| compound | space group | case | theory | remark | ionization potential (IP) [eV] |
|---|---|---|---|---|---|
| CaCu₂F₉ (011̄1) | P321 | a half-occupied layer of F termination above F and F, from the bulk band edges | DFT (r2SCAN) | The work function lies outside the usual range, so it may be wrong; The electron affinity lies outside the usual range, so it may be wrong | 9.23 |